[optB88-vdW on rev-vdW-DF2 geometries] adsorbate-free W(110) surface, ordered monolayer of the phosphonic acid C8H19O3P (R-PO(OH)2 → RPO3* + H2, R = octyl), 1-molecule cell, 3.54 molecules/nm² (remark: this kind of calculation missed its lab check; such changes were mostly too negative; noisy by about 0.05 eV): change in work function after coating (Δφ) = -1.56 eV
[r²SCAN+rVV10] polar o-ZrO2 with 6.25% of the cations replaced by Ti, +1% biaxial strain relative to the polar phase's (001) plane, lowest-energy orientation for this phase, one Zr30Ti2O64 SQS cell (remark: not checked against measurements): relative energy with respect to the ferroelectric Pca2_1 film = -4.2 meV per formula unit
[RPBE//rev-vdW-DF2] surface reaction SiF2(CH3)2_ads → SiF2CH3_ads + CH3_ads over Ru(0001) (remark: not checked against measurements): reaction energy with each species adsorbed separately = -0.23 eV
[rev-vdW-DF2] BOC(CF3)(CHC(CF3)(O)) surface species on Rh(111): net QTAIM charge on the adsorbate = -0.50 e, work function change upon adsorption at one adsorbate per 1.57 nm² = 0.26 eV, maximum harmonic vibrational wavenumber of the adsorbate = 3064 cm^-1
[r²SCAN + T-matrix and Boltzmann transport] zinc-blende Ge0.5Si0.5 in No. 216, N replacing Ge, ordered structure, charge state -1, off-center N, free-carrier scattering neglected (remark: this method missed its lab check on dopants that give free carriers; the real, disordered material conducts heat much less well; its structure depends on the supercell's size): lattice thermal conductivity κ_L (300 K, 1e17 defects/cm³) = 126 W m-1 K-1, lattice component of the thermal conductivity at room temperature with 1 × 10¹⁸ defects per cm³ = 113 W m-1 K-1, κ_L at room temperature with 1 × 10¹⁹ defects/cm³ = 75.7 W m-1 K-1, κ_L at room temperature with 1 × 10²⁰ defects/cm³ = 30.0 W m-1 K-1
[a collision-limit estimate on r²SCAN-D4//PBE0-D3(BJ)] gas-phase reaction TeCl(hmds) → TeCl + hmds, hmds: bis(trimethylsilyl)amido (remark: not checked against measurements; spin-orbit coupling is treated only roughly): log₁₀ of the upper-bound high-pressure-limit rate coefficient in s⁻¹ at 200 °C = -6.2, log₁₀ of the upper-bound high-pressure-limit rate coefficient in s⁻¹ at 300 °C = -1.7, log₁₀ of the upper-bound high-pressure-limit rate coefficient in s⁻¹ at 400 °C = 1.4
[r²SCAN+rVV10] initially bare Cu(110), after adsorbing 11.2 F per nm², 0.72 nm² cell (remark: a rebuilt layer, which a real surface needn't reach): pre-modification mean Bader charge of surface Cu that becomes bonded to 1 added F = -0.01 e, post-modification mean Bader charge of surface Cu bound to 1 added F = 0.20 e, average backbond length to Cu before the modification for surface Cu bound to 1 of the added F (intact backbonds only) = 2.516 Å, d_bb(Cu–Cu), mean over intact back bonds, after modification, surface Cu bonded to 1 added F = 2.522 Å
[ωB97M(2)//PBE0-D3(BJ)] the gas-phase reaction Si(OtBu)4 + HF → SiF(OtBu)3 + tBuOH (remark: not checked against measurements): enthalpy of reaction at 298 K = -32.3 kJ/mol
[BEEF-vdW + harmonic transition-state theory on rescaled rev-vdW-DF2 geometries and vibrations] out-diffusion of oxygen at the C54-TiSi2(111) surface with Si termination, axes a < b < c, 1.5 O atoms/nm², from its most stable site up to 2.15 Å deep to that on the surface (remark: not checked against measurements; the clean surface is partly reconstructed): log10 of the rate coefficient in 1/s at 200 °C = 12.1, log10 of the rate coefficient in 1/s at 300 °C = 12.3, log10 of the rate coefficient in 1/s at 400 °C = 12.4
[rev-vdW-DF2//r²SCAN+rVV10] H2 adsorbate on non-crystalline SiO2 with an areal density of 4.1 Si-CH3 groups per nm², adsorbed without dissociation, 0.69/nm² (remark: not checked against measurements; one small patch, and a learned potential made the glass): E_ads (negative for stable adsorption) = -0.10 eV
[PBE0-D3(BJ)//ωB97X-D3(BJ)] gas-phase dissociative electron attachment e⁻ + AlH(NMe2) → AlH⁻ + NMe2 (remark: not checked against measurements): thermodynamic threshold (T = 0 K) = 2.19 eV
[PBEsol on HSE06 geometries] ZnO (zinc oxide), C replacing O, charge +1, spin 3/2, about C3v symmetry, nucleus: Zn with 3 O at 1.93 Å and 1 C at 2.17 Å, 2.17 Å from the atom with the most spin (remark: this charge is never the stable one; the isotropic part lacks core polarization): a_iso(⁶⁷Zn) = 0.37 MHz, ⁶⁷Zn dipolar hyperfine coupling T (A∥ = a_iso + 2T) = 4.34 MHz
[HSE06 on r²SCAN geometries] InGaZnO4 (amorphous, quench rate = 3 K/ps), Zn atom (neighbours O at 1.92, 1.99, 1.99 and 2.11 Å; H at 1.88 Å; nearest metal Zn at 2.78 Å; 1.88 Å from the defect) at interstitial H (charge 0; as H on metal; nearest metals Zn at 1.8 Å, Zn at 1.9 Å, In at 2.5 Å, Ga at 2.8 Å and Zn at 3.4 Å) (remark: a learned potential made the glass; the structure isn't a minimum in HSE06; the isotropic part lacks core polarization; this form is never the stable one in HSE06): isotropic HFCC of ⁶⁷Zn = -41.2 MHz, principal value of A(⁶⁷Zn) with the smallest magnitude = -29.4 MHz, ⁶⁷Zn hyperfine tensor eigenvalue of second-largest magnitude = -42.5 MHz, ⁶⁷Zn hyperfine tensor eigenvalue of greatest magnitude = -51.7 MHz
[ωB97M-V//ωB97X-D3(BJ)] gas-phase dissociation GaH2(OiPr)⁺ → GaH2⁺ + OiPr (remark: not checked against measurements): dissociation energy at 0 K = 1.91 eV
[r²SCAN+rVV10] OH-terminated a-WO3 (4.1 OH/nm²) as a model for tungsten native oxide, (1,3-cyclohexadiene)(p-cymene)ruthenium adsorbed, A = 1.46 nm² per cell (remark: an electron probably moves on adsorption; one patch of a glass that a learned potential made; the adsorbed molecule is an ion): Δμ per cell on adsorption (positive for positive end outward) = 0.97 e Å, ZPVE contribution to the adsorption energy = 0.05 eV, harmonic adsorption entropy at 250 °C and 1 bar = -204 J/(mol K)
[transition-state theory on optB88-vdW//r²SCAN+rVV10] amorphous Al2O3 with 7.2 OH/nm², reaction O-H* + Hf(NMe2)4 → O-Hf(NMe2)3* + HNMe2 (Hf(NMe2)4 = tetrakis(dimethylamido)hafnium) at a full inhibitor layer of aniline (bound by aniline + OH* → C6H6N* + H2O; 4.5 per nm²), 1.11 nm² periodic slab, gas held at 10 Pa (remark: not checked against measurements; from a constrained structure, not a true saddle; one patch of a glass that a learned potential made; the final products' energy is unknown; the slab has a lower form; with estimated vibrations): log10 of the site-normalized net reaction rate in s⁻¹ at 150 °C, with competing channels neglected = -119.1, log10 of the site-normalized net reaction rate in s⁻¹ at 250 °C, with competing channels neglected = -97.4, log10 of the site-normalized net reaction rate in s⁻¹ at 350 °C, with competing channels neglected = -82.6
[r²SCAN] Ga-Zn-O in the amorphous phase (Ga:Zn at. ratio 1:2), O atom (bonded to 1 Ga and 2 Zn; 3.13 Å from the defect) at interstitial H (charge -1; as H on metal; nearest metals Zn at 1.6 Å, Zn at 1.6 Å, Zn at 2.6 Å, Zn at 2.8 Å and Zn at 3.5 Å) (remark: such values missed their lab check; a learned potential made the glass; usually not the lowest form at this charge; includes a lasting rearrangement of the glass): C_Q(¹⁷O) = 4.87 MHz, η_Q = 0.55
[BEEF-vdW on rescaled rev-vdW-DF2 geometries] one gallium atom incorporated on the tantalum sublattice of TaSi2 at 3.3 Å below the silicon-terminated (10-12) face (remark: the same calculation in rev-vdW-DF2 missed its lab check on pure metals): ΔE for host + GaH3(g) → host with Ga in place of one Ta + 3/2 H2(g) + Ta(s) = 2.18 eV, segregation energy ΔE_seg referenced to a like site 4.2 Å beneath the surface (negative values favour this site) = -0.50 eV
[HSE06 ΔSCF on r²SCAN+rVV10 geometries] H/Si(100)-(2×1) (1 ML, one H per dimer atom), surface Si atom (bonded to 3 Si, and to F of the adsorbate; 1.3 Å below the adsorbate-free surface's top heavy atom) beside reacted ClF3 (split into Cl (on Si) and 3 × F (on Si)), θ = 0.85 nm⁻² (remark: other products may be lower): Si 2p3/2 core-electron binding energy (CEBE) from the adsorbate-free substrate's vacuum level on a scale anchored to one measured line = 105.04 eV, Si 2p3/2 chemical shift referenced to the substrate's own Si 2p3/2 line = 1.13 eV
[HSE06] 4H-SiC in P63mc, O on C's site, 4H polytype, charge +1, spin 1/2, on the hexagonal site of C, about Cs symmetry, nucleus: O with 3 Si at 1.83 to 1.85 Å, part of the defect, 2.6 Å from the atom with the most spin: p-projected spin magnetization within the atom's PAW sphere = 0.038 electrons
[rev-vdW-DF2//r²SCAN+rVV10] EtOH adsorbed on amorphous HfO2 with 6.7 OH per nm², adsorbed without dissociation, 0.84/nm² (remark: not checked against measurements; one small patch, and a learned potential made the glass): E_ads (negative for stable adsorption) = -0.95 eV
[transition-state theory on rev-vdW-DF2//r²SCAN+rVV10] bare TiN(100), bis(ethylcyclopentadienyl)ruthenium adsorbed on a full inhibitor layer of pyrrole (bound by pyrrole → C4H4N* + ½ H2; 3.9 per nm²), less one molecule per cell,, 1.78 nm² cell, gas at 10 Pa (remark: not checked against measurements; its electronic state is in doubt; the adsorbed precursor has a lower state, perhaps behind a barrier; the inhibitors move aside, over an unknown barrier; with estimated vibrations): log10 θ_eq of the intact molecule at 250 °C, neglecting reactions = -6.1
[ωB97M-V//ωB97X-D3(BJ)] gas-phase dissociative electron attachment e⁻ + Ga(dmae) → Ga⁻ + dmae, dmae: 2-dimethylaminoethoxo (remark: not checked against measurements; an atom's spin-orbit lowering may be too small): thermodynamic threshold (T = 0 K) = 4.21 eV
[rev-vdW-DF2] reaction NiO(EtCp)* → Ni(EtCp)* + O* on Ni(111): transition-state Ni–O bond length for the bond being broken = 2.38 Å, magnitude of the TS imaginary frequency with the slab atoms held fixed = 80 cm^-1, net QTAIM charge on the adsorbate in the transition state = -0.58 e, ΔZPE‡ (forward) = -0.01 eV